DFT results

Q: What does r²SCAN+rVV10 give for C32H22CuN8O4S4 [P1]?
A: The heat of formation is 0.1 eV/atom.

Task: estimate the r2SCAN meta-GGA result for tetragonal Ga3 Ir4 La2 Sb1 [No. 115].
Answer: lightness in the CIE L*a*b* color space 77, CIE a* 2, CIELAB yellow-blue coordinate b* 1 and chroma C* 3